Computed values

La2Ir3RhGe4 (lanthanum iridium rhodium germanide) (space group P-4m2), neutral Ir_Ge center (site 3 of 3), pure-element reservoirs, 30-atom supercell / DFT-r2SCAN / formation energy 1.97 eV
Cd2Rb2SSe2 (space group C2/m), (110) surface plane, 12.2-Å-thick slab / DFT-r2SCAN / surface energy 0.33 J/m2